Relaxed structures from a DFT study of these cases:
- an antiparallel bilayer of CdI2-type ZnBr2 in AbC AcB stacking; sites lettered from the bottom, anions in capitals
- an antiparallel bilayer of CdI2-type ZnBr2 midway between AbC AcB and AbC BaC stacking; sites lettered from the bottom, anions in capitals
- an antiparallel bilayer of CdI2-type ZnBr2 in AbC CbA stacking; sites lettered from the bottom, anions in capitals
- an antiparallel bilayer of CdI2-type ZnBr2 sliding from AbC AcB to AbC BaC stacking; sites lettered from the bottom, anions in capitals
- an antiparallel bilayer of CdI2-type ZnBr2 with its upper layer shifted 1/6 of the cell's long diagonal from AbC CbA stacking; sites lettered from the bottom, anions in capitals
- an antiparallel bilayer of CdI2-type ZnBr2 with its upper layer shifted 5/12 of the cell's long diagonal from AbC CbA stacking; sites lettered from the bottom, anions in capitals

They can include metastable forms, forms that only their symmetry keeps from distorting, and reference structures, such as a clean host or a free molecule. Many lattices were held, and may come from another functional.

A free-standing sheet (4 Br and 2 Zn atoms), relaxed in r2SCAN+rVV10:
6
Lattice="3.225 -1.862 0 3.225 1.862 0 0 0 24" pbc="T T F"
Br 0 0 7.109
Zn 2.15 0 8.589
Br 4.3 0 10.07
Br 4.3 0 13.93
Zn 2.15 0 15.411
Br 0 0 16.891

A free-standing sheet (4 Br and 2 Zn atoms), relaxed in r2SCAN+rVV10 with the layers' lateral shift held:
6
Lattice="3.225 -1.862 0 3.225 1.862 0 0 0 24" pbc="T T F"
Br 0.01 0 7.23
Zn 2.158 0 8.71
Br 4.281 0 10.191
Br 5.391 0 13.809
Zn 3.217 0 15.29
Br 1.067 0 16.77

A free-standing sheet (4 Br and 2 Zn atoms), relaxed in r2SCAN+rVV10:
6
Lattice="3.225 -1.862 0 3.225 1.862 0 0 0 24" pbc="T T F"
Br 0 0 7.393
Zn 2.15 0 8.873
Br 4.3 0 10.353
Br 0 0 13.647
Zn 4.3 0 15.127
Br 2.15 0 16.607

A free-standing sheet (4 Br and 2 Zn atoms), relaxed in r2SCAN+rVV10 with the layers' lateral shift held:
6
Lattice="3.225 -1.862 0 3.225 1.862 0 0 0 24" pbc="T T F"
Br 6.444 0 7.364
Zn 2.146 0 8.844
Br 4.31 0 10.324
Br 0.533 0 13.676
Zn 4.839 0 15.156
Br 2.69 0 16.636

A free-standing sheet (4 Br and 2 Zn atoms), relaxed in r2SCAN+rVV10 with the layers' lateral shift held:
6
Lattice="3.225 -1.862 0 3.225 1.862 0 0 0 24" pbc="T T F"
Br 6.448 0 7.346
Zn 2.149 0 8.826
Br 4.303 0 10.306
Br 1.078 0 13.694
Zn 5.374 0 15.174
Br 3.223 0 16.654

A free-standing sheet (4 Br and 2 Zn atoms), relaxed in rev-vdW-DF2:
6
Lattice="3.2427 -1.8722 0 3.2427 1.8722 0 0 0 24" pbc="T T F"
Br 0 0 7.107
Zn 2.162 0 8.6
Br 4.324 0 10.094
Br 4.324 0 13.906
Zn 2.162 0 15.4
Br 0 0 16.893

A free-standing sheet (4 Br and 2 Zn atoms), relaxed in rev-vdW-DF2 with the layers' lateral shift held:
6
Lattice="3.2427 -1.8722 0 3.2427 1.8722 0 0 0 24" pbc="T T F"
Br 0.014 0 7.229
Zn 2.168 0 8.722
Br 4.303 0 10.216
Br 5.422 0 13.784
Zn 3.237 0 15.277
Br 1.069 0 16.771

A free-standing sheet (4 Br and 2 Zn atoms), relaxed in rev-vdW-DF2:
6
Lattice="3.2427 -1.8722 0 3.2427 1.8722 0 0 0 24" pbc="T T F"
Br 0 0 7.385
Zn 2.162 0 8.878
Br 4.324 0 10.372
Br 0 0 13.628
Zn 4.324 0 15.122
Br 2.162 0 16.615

A free-standing sheet (4 Br and 2 Zn atoms), relaxed in rev-vdW-DF2 with the layers' lateral shift held:
6
Lattice="3.2427 -1.8722 0 3.2427 1.8722 0 0 0 24" pbc="T T F"
Br 6.478 0 7.363
Zn 2.158 0 8.856
Br 4.334 0 10.35
Br 0.536 0 13.65
Zn 4.865 0 15.144
Br 2.705 0 16.637

A free-standing sheet (4 Br and 2 Zn atoms), relaxed in rev-vdW-DF2 with the layers' lateral shift held:
6
Lattice="3.2427 -1.8722 0 3.2427 1.8722 0 0 0 24" pbc="T T F"
Br 6.483 0 7.333
Zn 2.161 0 8.826
Br 4.327 0 10.32
Br 1.084 0 13.68
Zn 5.403 0 15.174
Br 3.241 0 16.667

A free-standing sheet (4 Br and 2 Zn atoms), relaxed in optB86b-vdW:
6
Lattice="3.2341 -1.8672 0 3.2341 1.8672 0 0 0 24" pbc="T T F"
Br 0 0 7.111
Zn 2.156 0 8.605
Br 4.312 0 10.1
Br 4.312 0 13.9
Zn 2.156 0 15.395
Br 0 0 16.889

A free-standing sheet (4 Br and 2 Zn atoms), relaxed in optB86b-vdW with the layers' lateral shift held:
6
Lattice="3.2341 -1.8672 0 3.2341 1.8672 0 0 0 24" pbc="T T F"
Br 0.014 0 7.231
Zn 2.162 0 8.726
Br 4.291 0 10.221
Br 5.408 0 13.779
Zn 3.228 0 15.274
Br 1.066 0 16.769

A free-standing sheet (4 Br and 2 Zn atoms), relaxed in optB86b-vdW:
6
Lattice="3.2341 -1.8672 0 3.2341 1.8672 0 0 0 24" pbc="T T F"
Br 0 0 7.387
Zn 2.156 0 8.881
Br 4.312 0 10.375
Br 0 0 13.625
Zn 4.312 0 15.119
Br 2.156 0 16.613

A free-standing sheet (4 Br and 2 Zn atoms), relaxed in optB86b-vdW with the layers' lateral shift held:
6
Lattice="3.2341 -1.8672 0 3.2341 1.8672 0 0 0 24" pbc="T T F"
Br 6.461 0 7.362
Zn 2.153 0 8.856
Br 4.323 0 10.351
Br 0.535 0 13.649
Zn 4.852 0 15.144
Br 2.698 0 16.638

A free-standing sheet (4 Br and 2 Zn atoms), relaxed in optB86b-vdW with the layers' lateral shift held:
6
Lattice="3.2341 -1.8672 0 3.2341 1.8672 0 0 0 24" pbc="T T F"
Br 6.466 0 7.337
Zn 2.155 0 8.83
Br 4.315 0 10.326
Br 1.081 0 13.674
Zn 5.389 0 15.17
Br 3.232 0 16.663

A free-standing sheet (4 Br and 2 Zn atoms), relaxed in LDA:
6
Lattice="3.1642 -1.8268 0 3.1642 1.8268 0 0 0 24" pbc="T T F"
Br 0 0 7.195
Zn 2.109 0 8.657
Br 4.219 0 10.122
Br 4.219 0 13.878
Zn 2.109 0 15.343
Br 0 0 16.805

A free-standing sheet (4 Br and 2 Zn atoms), relaxed in LDA with the layers' lateral shift held:
6
Lattice="3.1642 -1.8268 0 3.1642 1.8268 0 0 0 24" pbc="T T F"
Br 0.008 0 7.318
Zn 2.113 0 8.781
Br 4.207 0 10.246
Br 5.284 0 13.754
Zn 3.161 0 15.219
Br 1.048 0 16.682

A free-standing sheet (4 Br and 2 Zn atoms), relaxed in LDA:
6
Lattice="3.1642 -1.8268 0 3.1642 1.8268 0 0 0 24" pbc="T T F"
Br 0 0 7.498
Zn 2.109 0 8.961
Br 4.219 0 10.426
Br 0 0 13.574
Zn 4.219 0 15.04
Br 2.109 0 16.502

A free-standing sheet (4 Br and 2 Zn atoms), relaxed in LDA with the layers' lateral shift held:
6
Lattice="3.1642 -1.8268 0 3.1642 1.8268 0 0 0 24" pbc="T T F"
Br 6.323 0 7.469
Zn 2.107 0 8.931
Br 4.227 0 10.396
Br 0.525 0 13.604
Zn 4.747 0 15.069
Br 2.638 0 16.531

A free-standing sheet (4 Br and 2 Zn atoms), relaxed in LDA with the layers' lateral shift held:
6
Lattice="3.1642 -1.8268 0 3.1642 1.8268 0 0 0 24" pbc="T T F"
Br 6.326 0 7.447
Zn 2.108 0 8.909
Br 4.222 0 10.374
Br 1.058 0 13.626
Zn 5.273 0 15.091
Br 3.162 0 16.553

A free-standing sheet (4 Br and 2 Zn atoms), relaxed in r2SCAN+rVV10 with the layers' lateral shift held:
6
Lattice="3.225 -1.862 0 3.225 1.862 0 0 0 24" pbc="T T F"
Br 3.223 1.854 7.291
Zn 2.149 -0.003 8.771
Br 4.303 0.011 10.251
Br 1.078 0.454 13.749
Zn 5.374 0.469 15.229
Br 3.223 0.473 16.709
